Formula, Space group, Case, Functional, Volume [Å³/atom]
Co4AgFe, "Pmm2, no. 25", -, DFT (LDA), 11.3
Sc2Ni2Zn, "Immm, no. 71", at 4 GPa, DFT (r2SCAN), 15.2